Calculated properties

According to SevenNet-l3i5 (machine-learned potential), Fe8CoNi3 in C2/m (remark: doubtful: the cell and its end members may not have kept one structure) has a mixing energy relative to Fe2Co and Fe2Ni in the I4/mmm structure of 8.996 meV/atom.